Relaxed structures from a DFT study of these cases:
- P on Si's site with added H near the interface of HfO2/SiO2 on Si(001)
- P on Si's site near the interface of HfO2/SiO2 on Si(001)

They can include metastable forms and reference structures, such as a clean host or a free molecule. Learned potentials proposed many of the starting structures, and made any amorphous part.

A periodic cell (H4Hf33O130PSi121, charge -1), relaxed in r2SCAN:
289
Lattice="10.8885 0 0 0 10.8885 0 1.0762 -0.3654 37.9438" pbc="T T T"
O 2.858 2.729 0.124
O 8.324 8.109 0.178
Si 4.038 3.851 0.301
Si 9.466 9.265 0.277
Si 1.599 1.733 0.43
Si 2.01 7.05 0.392
Si 4.108 9.384 0.44
Si 7.207 6.972 0.508
Si 7.514 1.796 0.589
Si 9.183 3.573 0.624
Si 2.828 0.051 1.629
Si 0.246 8.146 1.559
Si 8.488 0.015 1.73
Si 5.676 2.778 1.672
Si 3.033 5.461 1.734
Si 8.311 5.386 1.809
Si 5.64 8.192 1.761
Si 0.109 2.762 1.867
Si 4.27 1.376 2.998
Si 9.785 6.794 3.017
Si 1.532 9.533 3.019
Si 1.565 4.156 3.092
Si 4.346 6.803 3.149
Si 7.039 9.57 3.07
Si 9.789 1.293 3.213
Si 6.928 4.108 3.178
Si 5.63 0.025 4.403
Si 2.929 2.738 4.398
Si 2.915 8.192 4.401
Si 8.408 8.164 4.392
Si 8.352 2.708 4.452
Si 0.215 5.49 4.459
Si 0.261 10.838 4.514
Si 5.648 5.47 4.556
Si 1.609 1.373 5.818
Si 6.983 1.367 5.796
Si 4.253 4.08 5.821
Si 9.732 4.092 5.799
Si 1.571 6.849 5.798
Si 7.062 6.838 5.834
Si 4.283 9.542 5.791
Si 9.739 9.497 5.817
Si 8.36 0.001 7.117
Si 2.912 5.472 7.139
Si 2.953 0.018 7.181
Si 0.213 2.73 7.155
Si 5.639 2.729 7.151
Si 8.396 5.45 7.182
Si 0.209 8.159 7.176
Si 5.662 8.191 7.164
Si 4.318 1.384 8.544
Si 9.7 1.362 8.491
Si 1.573 4.122 8.507
Si 6.998 4.082 8.515
Si 4.288 6.797 8.512
Si 1.572 9.526 8.517
Si 7.032 9.563 8.521
Si 9.747 6.81 8.552
Si 11.045 -0.021 9.819
Si 2.957 2.785 9.841
Si 5.691 0.029 9.882
Si 8.345 2.715 9.86
Si 5.65 5.442 9.871
Si 11.103 5.446 9.883
Si 2.954 8.177 9.856
Si 8.371 8.185 9.871
Si 1.548 1.386 11.058
Si 9.686 4.089 11.19
Si 1.588 6.824 11.217
Si 6.989 6.826 11.212
Si 4.359 9.525 11.2
Si 7.058 1.338 11.31
Si 4.287 4.132 11.296
Si 9.699 9.546 11.262
Si 2.964 0.091 12.343
Si 11.056 2.655 12.402
Si 8.333 5.463 12.522
Si 11.106 8.181 12.541
P 5.672 2.733 12.599
Si 2.952 5.536 12.617
Si 5.681 8.182 12.613
Si 8.348 -0.055 12.705
Si 1.503 4.052 13.69
Si 1.674 9.617 13.712
Si 4.277 1.341 13.858
Si 9.805 1.323 13.912
Si 9.72 6.82 13.895
Si 6.99 4.108 13.963
Si 4.245 6.952 14.04
Si 7.012 9.461 14.141
Si 2.637 2.557 15.012
Si 10.892 5.178 15.027
Si 0.587 0.198 15.123
Si 8.699 2.945 15.128
Si 3.29 8.822 15.181
Si 5.113 10.439 15.17
Si 5.818 5.747 15.26
Si 8.229 7.813 15.422
O 1.641 1.377 15.56
O 9.77 4.099 15.636
O 7.077 6.689 15.714
H 0.781 5.791 16.129
O 3.074 3.335 16.38
O 8.13 2.2 16.476
O 11.213 10.287 16.546
H 5.381 0.027 16.559
O 5.123 5.375 16.695
O 2.508 8.688 16.665
O 8.88 8.073 16.931
Si 1.288 9.379 17.499
Si 2.59 3.383 17.919
O 6.461 3.531 17.94
Si 7.855 2.71 17.98
O 10.029 5.915 17.995
O 1.064 3.973 18.051
Si 5.304 4.644 18.108
Si 9.783 7.51 18.159
O 11.218 8.257 18.177
O 2.672 1.9 18.543
O 9.223 3.464 18.472
O 3.814 4.214 18.624
Si 10.498 4.488 18.616
O 1.947 10.258 18.699
O 7.486 1.482 18.945
O 5.927 5.583 19.284
Si 2.061 0.769 19.501
O 9.022 7.759 19.613
O 0.564 1.297 19.886
O 6.671 10.077 19.983
Si 7.54 0.552 20.246
O 10.722 4.719 20.198
O 9.131 0.254 20.466
Si 6.381 5.192 20.789
O 2.928 0.604 20.858
Si 10.398 1.042 21.055
O 7.828 4.54 21.073
Si 9.203 7.997 21.207
Hf 6.001 8.801 21.3
O 5.283 4.16 21.435
O 6.376 6.661 21.504
O 7.07 1.228 21.632
O 10.362 8.961 21.602
O 3.255 5.769 21.665
Hf 9.721 4.473 21.807
O 10.033 2.423 21.905
O 4.149 8.242 21.89
O 7.857 8.568 22.04
O 9.325 6.584 22.063
O 2.845 3.157 22.167
Si 3.889 4.375 22.19
O 1.551 7.704 22.156
O 11.065 0.293 22.334
Si 3.015 7.194 22.373
O 5.405 10.278 22.57
Hf 3.139 1.046 22.767
O 11.29 4.821 23.142
Hf 0.696 9.245 23.126
Hf 7.583 6.637 23.318
O 2.591 9.968 23.284
Hf 6.578 0.861 23.52
O 4.895 1.958 23.572
O 1.594 1.825 23.738
O 3.842 4.607 23.849
O 6.47 5.014 23.822
O 8.859 4.873 23.948
Hf 10.438 1.552 23.953
O 8.409 1.988 24.004
O 3.347 7.215 24.049
O 5.883 7.62 24.038
Hf 4.443 9.203 24.121
Hf 1.845 3.839 24.172
Hf 10.428 6.041 24.728
O 11.461 7.839 24.663
O 10.637 10.615 24.733
O 8.726 7.457 24.78
O 6.223 10.159 24.887
Hf 7.504 3.615 25.012
Hf 5.042 5.932 24.985
O 3.718 0.341 25.064
O 10.999 3.08 25.26
O 6.577 1.683 25.536
O 1.378 5.49 25.463
Hf 4.538 2.203 25.712
O 2.716 3.022 25.9
O 5.587 4.019 25.933
Hf 2.157 7.325 26.011
O 3.717 8.78 26.027
O 6.697 6.284 26.328
O 3.759 6.03 26.509
O 8.606 9.778 26.519
O 9.789 6.006 26.605
Hf 6.824 -0.232 26.75
Hf 8.3 7.593 26.778
Hf 10.526 10.43 26.791
O 1.459 0.784 26.853
O 7.995 3.766 26.906
O 1.284 9.129 26.87
Hf 3.024 10.481 26.907
O 9.926 1.461 27.039
Hf 0.941 2.724 27.16
O 4.691 0.905 27.352
O 6.492 8.836 27.559
Hf 6.51 4.925 27.895
O 9.975 7.954 28.018
O 1.946 6.913 28.071
O 7.264 1.146 28.187
O 10.39 3.925 28.201
O 2.241 3.801 28.321
Hf 8.877 2.505 28.382
O 4.905 3.686 28.465
Hf 3.382 5.481 28.499
O 8.025 6.183 28.548
Hf 9.957 5.865 28.753
O 5.225 6.405 28.848
O 2.776 9.73 28.872
O 10.621 10.342 28.874
Hf 0.835 8.521 28.981
Hf 5.597 1.89 29.21
O 0.923 1.879 29.35
O 7.301 3.481 29.407
Hf 5.763 8.346 29.392
O 5.41 10.506 29.668
O 3.724 1.521 29.896
O 11.069 6.946 30.112
Hf 2.354 2.984 30.207
O 9.278 1.888 30.272
O 2.901 5.124 30.383
O 7.376 8.218 30.372
Hf 3.605 10.378 30.529
Hf 10.899 0.499 30.589
O 9.54 4.674 30.743
O 4.406 8.488 30.893
O 0.918 9.371 30.888
O 5.849 2.514 31.242
Hf 7.928 3.256 31.403
O 1.941 0.868 31.606
O 1.054 3.697 31.661
Si 7.711 8.412 31.942
Si 10.575 4.514 31.967
O 3.504 3.392 32.072
O 7.07 4.937 32.08
O 9.173 7.849 32.193
Hf 11.165 7.88 32.154
O 9.881 0.103 32.279
O 2.396 7.222 32.261
O 7.466 9.959 32.318
Si 4.831 2.608 32.521
Hf 2.516 5.194 32.473
O 7.808 1.713 32.623
O 11.237 5.826 32.624
O 3.201 9.846 32.701
O 6.503 7.598 32.76
Si 8.409 0.256 32.931
O 4.255 1.121 32.874
O 4.724 5.955 32.947
Si 2.739 0.485 32.999
Hf 4.053 7.963 32.971
O 9.755 3.604 33.069
Si 6.375 5.945 33.103
O 5.438 3.318 33.855
O 11.182 8.731 33.937
O 1.918 0.787 34.318
O 2.441 5.213 34.428
O 7.182 5.842 34.513
O 8.261 0.077 34.552
Si 9.978 3.447 34.739
O 3.41 7.627 34.818
O 11.505 2.89 35.066
O 9.249 7.473 35.238
O 3.482 2.542 35.321
O 8.778 2.518 35.25
O 9.632 4.923 35.282
Si 5.109 2.8 35.391
Si 10.744 8.147 35.376
O 6.194 1.569 35.52
Si 1.951 1.96 35.456
Si 8.478 6.067 35.489
Si 2.438 6.463 35.458
Si 7.808 1.248 35.576
O 11.814 6.984 35.717
O 5.439 3.805 36.629
O 10.805 9.224 36.614
O 1.861 1.27 36.913
O 2.862 5.9 36.917
O 7.857 5.999 36.983
O 8.158 0.793 37.07
H 10.73 3.619 37.227
H 5.833 9.592 37.171
O 4.106 7.884 37.887

A periodic cell (H4Hf33O130PSi121, net moment 1 μB), relaxed in r2SCAN:
289
Lattice="10.8885 0 0 0 10.8885 0 1.0762 -0.3654 37.9438" pbc="T T T"
O 2.858 2.734 0.139
O 8.321 8.118 0.191
Si 4.039 3.857 0.285
Si 9.467 9.272 0.259
Si 1.595 1.738 0.415
Si 2.008 7.051 0.371
Si 4.107 9.392 0.418
Si 7.204 6.976 0.492
Si 7.515 1.802 0.566
Si 9.185 3.583 0.604
Si 0.246 8.15 1.542
Si 2.828 0.056 1.613
Si 8.489 0.024 1.713
Si 5.678 2.783 1.656
Si 3.033 5.467 1.719
Si 5.637 8.199 1.742
Si 8.311 5.39 1.795
Si 0.105 2.769 1.853
Si 4.272 1.38 2.98
Si 9.787 6.799 2.999
Si 1.533 9.536 3.001
Si 7.038 9.577 3.049
Si 1.564 4.162 3.072
Si 4.346 6.809 3.13
Si 9.787 1.3 3.196
Si 6.931 4.11 3.162
Si 5.63 0.028 4.388
Si 2.929 2.742 4.381
Si 8.354 2.712 4.445
Si 0.216 5.494 4.444
Si 2.916 8.195 4.39
Si 8.406 8.171 4.374
Si 5.649 5.474 4.539
Si 0.26 10.842 4.497
Si 1.607 1.377 5.8
Si 6.982 1.369 5.784
Si 4.253 4.085 5.805
Si 9.737 4.097 5.786
Si 7.061 6.844 5.816
Si 1.57 6.851 5.786
Si 4.286 9.545 5.776
Si 9.737 9.503 5.8
Si 8.36 0.004 7.113
Si 0.214 2.733 7.149
Si 5.638 2.734 7.141
Si 2.912 5.475 7.134
Si 2.951 0.021 7.169
Si 8.396 5.456 7.172
Si 0.207 8.164 7.166
Si 5.663 8.195 7.156
Si 4.317 1.386 8.531
Si 9.704 1.363 8.486
Si 1.573 4.125 8.502
Si 6.998 4.086 8.504
Si 4.29 6.801 8.505
Si 9.748 6.814 8.544
Si 1.57 9.53 8.507
Si 7.033 9.563 8.517
Si 11.048 -0.019 9.824
Si 2.958 2.783 9.843
Si 5.687 0.033 9.879
Si 8.343 2.72 9.859
Si 5.655 5.446 9.871
Si 11.103 5.45 9.883
Si 2.951 8.179 9.855
Si 8.371 8.187 9.875
Si 1.55 1.386 11.063
Si 9.687 4.092 11.192
Si 1.59 6.822 11.217
Si 6.989 6.828 11.219
Si 4.355 9.53 11.198
Si 7.047 1.346 11.306
Si 4.297 4.128 11.292
Si 9.7 9.547 11.266
Si 2.964 0.092 12.361
Si 11.057 2.659 12.416
Si 8.333 5.463 12.542
P 5.673 2.732 12.618
Si 2.957 5.532 12.624
Si 5.681 8.188 12.623
Si 11.109 8.179 12.553
Si 8.341 -0.047 12.713
Si 1.505 4.055 13.703
Si 1.672 9.615 13.726
Si 4.279 1.338 13.879
Si 9.803 1.325 13.922
Si 9.725 6.822 13.91
Si 6.988 4.107 13.985
Si 4.246 6.951 14.049
Si 7.008 9.468 14.155
Si 2.637 2.56 15.036
Si 0.583 0.194 15.143
Si 10.899 5.182 15.053
Si 8.701 2.939 15.157
Si 3.285 8.818 15.206
Si 5.114 10.44 15.203
Si 5.813 5.753 15.286
Si 8.233 7.818 15.443
O 1.642 1.372 15.562
O 9.773 4.1 15.637
O 7.083 6.688 15.713
H 0.793 5.794 16.149
O 3.066 3.343 16.393
O 8.143 2.184 16.494
H 5.38 0.028 16.591
O 11.21 10.281 16.556
O 5.104 5.402 16.71
O 2.502 8.688 16.677
O 8.884 8.078 16.939
Si 1.283 9.379 17.525
Si 2.586 3.385 17.94
O 6.465 3.552 17.889
Si 7.849 2.717 17.995
O 10.026 5.914 17.987
O 1.06 3.978 18.055
Si 5.305 4.652 18.119
Si 9.78 7.506 18.179
O 11.217 8.252 18.186
O 2.67 1.897 18.543
O 9.221 3.468 18.473
O 3.817 4.213 18.631
Si 10.495 4.493 18.634
O 1.948 10.264 18.706
O 7.447 1.506 18.961
O 5.938 5.581 19.286
Si 2.063 0.774 19.52
O 9.011 7.755 19.616
O 0.566 1.303 19.89
O 6.665 10.082 19.982
O 10.72 4.733 20.206
Si 7.532 0.557 20.253
O 9.129 0.271 20.437
Si 6.385 5.198 20.8
O 2.934 0.605 20.866
Si 10.389 1.049 21.055
O 7.83 4.541 21.068
Si 9.199 8.004 21.213
Hf 5.997 8.813 21.313
O 5.283 4.167 21.435
O 6.382 6.672 21.502
O 7.076 1.224 21.644
O 10.369 8.965 21.581
O 3.254 5.771 21.661
Hf 9.717 4.478 21.823
O 10.027 2.431 21.901
O 4.145 8.245 21.876
O 7.86 8.582 22.045
O 9.321 6.591 22.065
O 2.849 3.158 22.167
Si 3.889 4.379 22.192
O 1.548 7.707 22.151
O 11.044 0.294 22.334
Si 3.013 7.198 22.368
O 5.392 10.291 22.575
Hf 3.146 1.049 22.782
O 11.291 4.827 23.141
Hf 0.692 9.246 23.122
Hf 7.583 6.65 23.326
O 2.584 9.97 23.282
Hf 6.577 0.864 23.534
O 4.9 1.97 23.58
O 1.589 1.827 23.732
O 3.84 4.615 23.849
O 6.47 5.024 23.817
O 8.859 4.878 23.944
Hf 10.434 1.553 23.957
O 8.407 1.995 24.005
O 3.347 7.222 24.044
O 5.88 7.631 24.032
Hf 4.436 9.21 24.125
Hf 1.845 3.841 24.172
Hf 10.428 6.044 24.731
O 11.46 7.841 24.658
O 10.635 10.615 24.732
O 8.729 7.464 24.783
O 6.219 10.161 24.89
Hf 7.502 3.621 25.011
Hf 5.04 5.939 24.982
O 3.715 0.348 25.056
O 10.998 3.086 25.257
O 6.578 1.686 25.543
O 1.378 5.493 25.463
Hf 4.539 2.211 25.719
O 2.715 3.023 25.898
O 5.586 4.025 25.927
Hf 2.155 7.329 26.009
O 3.714 8.784 26.028
O 6.697 6.287 26.322
O 3.758 6.036 26.506
O 8.602 9.781 26.519
O 9.787 6.007 26.606
Hf 6.819 -0.232 26.755
O 1.455 0.788 26.849
Hf 8.298 7.598 26.781
Hf 10.521 10.433 26.788
O 7.994 3.77 26.904
O 1.28 9.132 26.867
Hf 3.019 10.485 26.904
O 9.922 1.465 27.033
Hf 0.937 2.727 27.157
O 4.689 0.903 27.351
O 6.493 8.831 27.557
Hf 6.507 4.928 27.891
O 9.972 7.956 28.018
O 1.942 6.914 28.068
O 7.263 1.145 28.189
O 10.387 3.926 28.201
O 2.239 3.802 28.318
Hf 8.874 2.507 28.378
O 4.903 3.681 28.453
Hf 3.377 5.482 28.493
O 8.021 6.184 28.546
Hf 9.953 5.867 28.751
O 5.222 6.402 28.846
O 2.771 9.731 28.866
O 10.618 10.345 28.872
Hf 0.832 8.523 28.976
Hf 5.594 1.891 29.205
O 0.921 1.879 29.348
O 7.297 3.482 29.403
Hf 5.762 8.342 29.389
O 5.406 10.5 29.661
O 3.724 1.52 29.896
O 11.066 6.949 30.112
Hf 2.352 2.982 30.202
O 9.274 1.891 30.271
O 2.901 5.125 30.379
O 7.376 8.216 30.37
Hf 3.601 10.375 30.522
Hf 10.896 0.501 30.584
O 9.535 4.676 30.741
O 4.402 8.485 30.89
O 0.919 9.373 30.884
O 5.848 2.513 31.239
Hf 7.925 3.256 31.395
O 1.939 0.87 31.605
O 1.052 3.7 31.655
Si 7.708 8.415 31.939
Si 10.574 4.516 31.96
O 3.501 3.393 32.07
O 7.069 4.938 32.078
Hf 11.162 7.88 32.141
O 9.17 7.854 32.198
O 9.878 0.103 32.276
O 2.392 7.224 32.258
O 7.46 9.963 32.313
Si 4.828 2.609 32.514
Hf 2.512 5.196 32.461
O 7.807 1.718 32.627
O 11.233 5.828 32.622
O 3.202 9.848 32.699
O 6.499 7.6 32.758
Si 8.406 0.257 32.923
O 4.253 1.126 32.882
O 4.721 5.955 32.944
Si 2.739 0.486 32.994
Hf 4.052 7.964 32.96
O 9.757 3.605 33.066
Si 6.371 5.948 33.095
O 5.436 3.322 33.849
O 11.189 8.729 33.932
O 1.918 0.788 34.315
O 2.434 5.21 34.422
O 8.26 0.077 34.546
O 7.18 5.844 34.509
Si 9.977 3.449 34.728
O 3.41 7.628 34.816
O 11.502 2.893 35.069
O 9.25 7.475 35.242
O 3.481 2.546 35.33
O 8.781 2.521 35.255
O 9.632 4.923 35.282
Si 1.95 1.965 35.444
Si 5.108 2.803 35.378
Si 2.437 6.463 35.443
Si 10.748 8.146 35.364
O 6.194 1.575 35.522
Si 8.478 6.068 35.475
Si 7.807 1.251 35.561
O 11.817 6.989 35.729
O 5.436 3.808 36.622
O 10.802 9.229 36.605
O 1.857 1.276 36.909
O 2.865 5.896 36.907
O 7.858 6 36.975
O 8.154 0.791 37.061
H 10.745 3.639 37.217
H 5.833 9.6 37.153
O 4.102 7.891 37.882

A periodic cell (H4Hf33O130PSi121, charge +1), relaxed in r2SCAN:
289
Lattice="10.8885 0 0 0 10.8885 0 1.0762 -0.3654 37.9438" pbc="T T T"
O 2.861 2.735 0.152
O 8.322 8.121 0.205
Si 9.469 9.273 0.246
Si 4.041 3.859 0.272
Si 1.594 1.739 0.402
Si 2.01 7.05 0.355
Si 4.109 9.394 0.401
Si 7.518 1.804 0.549
Si 7.205 6.975 0.479
Si 9.189 3.586 0.588
Si 0.249 8.151 1.527
Si 2.83 0.057 1.599
Si 5.683 2.785 1.642
Si 8.492 0.027 1.698
Si 3.036 5.468 1.705
Si 5.638 8.201 1.728
Si 0.105 2.771 1.841
Si 8.313 5.389 1.784
Si 4.275 1.38 2.963
Si 9.79 6.799 2.983
Si 1.536 9.534 2.984
Si 7.04 9.579 3.029
Si 6.935 4.109 3.149
Si 1.567 4.164 3.055
Si 4.348 6.81 3.114
Si 9.788 1.301 3.181
Si 5.633 0.028 4.371
Si 2.93 2.742 4.362
Si 8.357 2.711 4.431
Si 0.22 5.494 4.427
Si 2.918 8.193 4.373
Si 8.408 8.172 4.353
Si 5.651 5.475 4.522
Si 0.261 10.841 4.479
Si 1.607 1.376 5.779
Si 6.984 1.367 5.767
Si 4.255 4.086 5.785
Si 9.743 4.096 5.768
Si 1.572 6.85 5.77
Si 7.064 6.846 5.796
Si 4.29 9.542 5.756
Si 9.738 9.503 5.782
Si 2.951 0.018 7.147
Si 8.363 0.002 7.1
Si 0.218 2.731 7.134
Si 5.639 2.735 7.122
Si 2.915 5.473 7.121
Si 0.208 8.163 7.149
Si 5.667 8.194 7.14
Si 8.401 5.458 7.152
Si 4.318 1.383 8.506
Si 9.709 1.36 8.474
Si 1.573 4.123 8.49
Si 7.002 4.087 8.48
Si 4.292 6.803 8.49
Si 9.751 6.814 8.529
Si 1.57 9.53 8.489
Si 7.037 9.559 8.504
Si 11.053 -0.021 9.819
Si 8.344 2.726 9.85
Si 2.961 2.771 9.834
Si 2.951 8.178 9.847
Si 5.68 0.031 9.866
Si 5.668 5.447 9.861
Si 11.104 5.447 9.877
Si 8.373 8.183 9.872
Si 1.553 1.382 11.066
Si 9.691 4.089 11.191
Si 1.597 6.813 11.21
Si 6.993 6.828 11.221
Si 4.354 9.529 11.191
Si 7.029 1.359 11.289
Si 4.319 4.11 11.27
Si 9.704 9.545 11.261
Si 2.965 0.087 12.379
Si 11.06 2.659 12.431
P 5.675 2.726 12.644
Si 2.969 5.515 12.635
Si 8.336 5.46 12.561
Si 5.682 8.189 12.633
Si 11.115 8.171 12.569
Si 8.331 -0.038 12.724
Si 1.507 4.051 13.721
Si 1.672 9.609 13.743
Si 4.279 1.328 13.905
Si 9.803 1.325 13.935
Si 9.731 6.82 13.929
Si 6.991 4.107 14.009
Si 4.251 6.947 14.06
Si 7.002 9.471 14.171
Si 2.634 2.557 15.066
Si 10.908 5.185 15.084
Si 0.578 0.184 15.168
Si 8.707 2.932 15.192
Si 3.28 8.807 15.237
Si 5.115 10.432 15.242
Si 5.81 5.756 15.317
Si 8.238 7.822 15.469
O 1.644 1.358 15.567
O 9.779 4.099 15.643
O 7.092 6.684 15.713
H 0.81 5.794 16.172
O 3.056 3.348 16.41
O 8.154 2.168 16.515
H 5.382 0.023 16.627
O 11.206 10.268 16.569
O 5.088 5.424 16.728
O 2.493 8.681 16.692
O 8.889 8.081 16.951
Si 1.278 9.375 17.556
O 6.464 3.564 17.844
Si 7.84 2.721 18.016
Si 2.579 3.386 17.968
O 10.023 5.911 17.98
O 1.053 3.979 18.062
Si 5.305 4.654 18.135
Si 9.776 7.499 18.203
O 11.214 8.243 18.2
O 2.667 1.893 18.549
O 9.214 3.473 18.475
O 3.818 4.213 18.64
Si 10.489 4.496 18.655
O 1.951 10.268 18.714
O 7.409 1.525 18.98
O 5.951 5.573 19.291
Si 2.064 0.776 19.544
O 8.999 7.749 19.623
O 0.566 1.304 19.898
O 6.659 10.084 19.984
O 10.717 4.747 20.217
Si 7.523 0.557 20.265
O 9.126 0.286 20.41
Si 6.39 5.202 20.816
O 2.941 0.603 20.877
Si 10.38 1.053 21.058
O 7.833 4.537 21.067
Si 9.196 8.008 21.224
Hf 5.993 8.822 21.332
O 5.283 4.172 21.437
O 6.391 6.68 21.502
O 10.376 8.967 21.56
O 7.083 1.217 21.659
O 3.251 5.771 21.66
Hf 9.714 4.48 21.844
O 10.022 2.436 21.898
O 4.14 8.244 21.857
O 9.318 6.596 22.07
O 1.545 7.707 22.147
O 7.863 8.594 22.054
O 2.854 3.155 22.17
Si 3.888 4.381 22.197
O 11.021 0.292 22.337
Si 3.011 7.2 22.365
O 5.377 10.302 22.584
Hf 3.154 1.05 22.802
O 11.293 4.83 23.143
Hf 0.688 9.245 23.12
Hf 7.584 6.662 23.338
O 2.577 9.969 23.284
Hf 6.577 0.865 23.552
O 4.905 1.98 23.593
O 1.584 1.825 23.729
O 6.471 5.033 23.813
O 3.837 4.621 23.852
O 8.86 4.881 23.943
Hf 10.43 1.551 23.966
O 8.405 2 24.009
O 3.348 7.229 24.039
O 5.878 7.642 24.025
Hf 4.429 9.215 24.135
Hf 1.844 3.841 24.176
Hf 10.43 6.045 24.739
O 11.461 7.84 24.656
O 10.634 10.612 24.734
O 8.733 7.469 24.788
O 6.215 10.163 24.898
Hf 7.499 3.625 25.013
Hf 5.039 5.944 24.981
O 3.711 0.352 25.052
O 10.997 3.089 25.257
O 1.38 5.494 25.466
O 6.581 1.687 25.553
Hf 4.542 2.217 25.732
O 2.714 3.023 25.898
O 5.585 4.03 25.922
Hf 2.154 7.331 26.01
O 3.713 8.787 26.032
O 6.698 6.287 26.317
O 3.759 6.04 26.504
O 8.599 9.783 26.523
O 9.788 6.006 26.61
Hf 6.814 -0.235 26.766
O 1.451 0.789 26.848
Hf 8.296 7.601 26.787
Hf 10.517 10.433 26.791
O 7.993 3.771 26.904
O 1.276 9.132 26.867
Hf 3.014 10.488 26.907
O 9.92 1.467 27.03
Hf 0.934 2.728 27.159
O 4.687 0.897 27.352
O 6.495 8.823 27.559
Hf 6.505 4.929 27.889
O 9.97 7.956 28.021
O 1.94 6.913 28.068
O 7.263 1.143 28.195
O 10.385 3.925 28.204
O 2.239 3.8 28.318
Hf 8.872 2.507 28.377
O 4.903 3.672 28.44
Hf 3.373 5.483 28.49
O 8.018 6.185 28.546
Hf 9.95 5.866 28.753
O 5.22 6.396 28.845
O 2.766 9.731 28.864
O 10.616 10.345 28.873
Hf 0.831 8.524 28.976
Hf 5.594 1.89 29.204
O 0.92 1.878 29.347
O 7.294 3.483 29.402
Hf 5.763 8.336 29.39
O 5.404 10.491 29.656
O 3.725 1.517 29.898
O 11.065 6.949 30.114
Hf 2.352 2.979 30.2
O 9.272 1.892 30.273
O 2.903 5.123 30.378
O 7.377 8.212 30.372
Hf 3.6 10.371 30.518
Hf 10.895 0.501 30.584
O 9.532 4.676 30.742
O 4.4 8.479 30.89
O 0.92 9.374 30.884
O 5.848 2.511 31.238
Hf 7.924 3.255 31.392
O 1.939 0.871 31.605
O 1.052 3.701 31.653
Si 7.706 8.416 31.94
Si 10.573 4.516 31.958
O 3.5 3.392 32.07
O 7.069 4.937 32.078
Hf 11.159 7.879 32.133
O 9.168 7.856 32.206
O 9.877 0.102 32.276
O 2.391 7.224 32.258
O 7.455 9.964 32.311
Si 4.827 2.608 32.511
Hf 2.511 5.196 32.454
O 7.806 1.721 32.634
O 11.231 5.827 32.623
O 3.205 9.848 32.698
O 6.497 7.601 32.76
Si 8.404 0.257 32.918
O 4.254 1.128 32.891
O 4.719 5.954 32.945
Si 2.741 0.485 32.991
Hf 4.052 7.964 32.954
O 9.758 3.603 33.066
Si 6.369 5.948 33.09
O 5.436 3.324 33.847
O 11.196 8.725 33.93
O 1.92 0.787 34.315
O 2.428 5.205 34.42
O 8.26 0.074 34.544
O 7.179 5.844 34.507
Si 9.977 3.448 34.722
O 3.41 7.626 34.818
O 11.501 2.893 35.075
O 9.253 7.474 35.248
O 3.482 2.547 35.339
O 8.785 2.521 35.263
O 9.633 4.921 35.284
Si 1.949 1.966 35.436
Si 5.109 2.803 35.369
Si 2.436 6.461 35.433
Si 10.752 8.143 35.356
O 6.194 1.578 35.526
Si 8.48 6.066 35.464
Si 7.807 1.251 35.55
O 11.82 6.99 35.743
O 5.436 3.809 36.618
O 10.8 9.23 36.601
O 1.856 1.277 36.906
O 2.868 5.89 36.901
O 7.86 5.999 36.971
O 8.151 0.787 37.056
H 5.837 9.603 37.139
H 10.761 3.653 37.211
O 4.102 7.893 37.879
